Calculated properties

Within PBE, the thorium manganese copper silicide ThMnCuSi2 (space group P42/mmc) is found to have a largest atomic moment of 2.33 μB, a magnetisation of 0.00 T, a size of the spin polarisation at Fermi level of 0.0 % and a lead of parallel spins over the best other order of -1 meV per magnetic atom.
Within r2SCAN+rVV10, the magnesium cobalt germanide MgCoGe (space group P4/nmm) (remark: the magnetic order is undecided) is found to have a largest atomic moment of 0.23 μB, a magnetisation of 0.00 T, a size of the spin polarisation at Fermi level of 0.0 % and a lead of parallel spins over the best other order of -0.1 meV per magnetic atom.
Within PBE, the manganese cobalt rhodium phosphide MnCo2RhP2 (space group Pmn21) is found to have a largest atomic moment of 2.92 μB, a magnetisation of 0.65 T, a size of the spin polarisation at Fermi level of 54 % and a lead of parallel spins over the best other order of 140 meV per magnetic atom.
Within r²SCAN, the manganese tin selenide MnSn2Se3 (space group P21/m) is found to have a largest atomic moment of 4.14 μB, a magnetisation of 0.00 T and a lead of parallel spins over the best other order of -366.6 meV per magnetic atom.
Sr2CoGaO5 (space group Ima2) was studied in r²SCAN (remark: the magnetic order is undecided), where its largest atomic moment equals 2.46 μB, its magnetisation equals 0.00 T, its size of the spin polarisation at Fermi level equals 0.0 % and its lead of parallel spins over the best other order equals -3 meV per magnetic atom.
Within r2SCAN+U, the strontium molybdenum oxide Sr2MoO4 (space group Immm) is found to have a largest atomic moment of 1.01 μB, a magnetisation of 0.00 T and a size of the spin polarisation at Fermi level of 0.0 %.
Within r²SCAN, the cerium platinum aluminum germanide CePtAl4Ge2 (space group R-3m) is found to have a largest atomic moment of 1.01 μB, a magnetisation of 0.00 T, a size of the spin polarisation at Fermi level of 0.0 % and a lead of parallel spins over the best other order of -16 meV per magnetic atom.
Cs2CrS2F4 (space group C2/m) was studied in r2SCAN+rVV10, where its largest atomic moment equals 2.23 μB, its magnetisation equals 0.00 T and its lead of parallel spins over the best other order equals -12 meV per magnetic atom.
Within r2SCAN+U, BaMnSi2O6 (space group P21) is found to have a largest atomic moment of 4.02 μB, a magnetisation of 0.00 T and a lead of parallel spins over the best other order of -20 meV per magnetic atom.
the cesium aluminum vanadium fluoride Cs2AlVF6 (space group I4/mmm) was studied in r²SCAN, where its largest atomic moment equals 2.56 μB, its magnetisation equals 0.27 T and its lead of parallel spins over the best other order equals 0.0 meV per magnetic atom.
Within r²SCAN, CeIn6Ga (space group Fm-3m) is found to have a largest atomic moment of 0.97 μB, a magnetisation of 0.07 T, a size of the spin polarisation at Fermi level of 26 % and a lead of parallel spins over the best other order of 9 meV per magnetic atom.
Within r2SCAN+U, the lanthanum manganese gallium oxide La2MnGaO6 (space group P21/c) is found to have a largest atomic moment of 3.34 μB, a magnetisation of 0.39 T and a lead of parallel spins over the best other order of 4.8 meV per magnetic atom.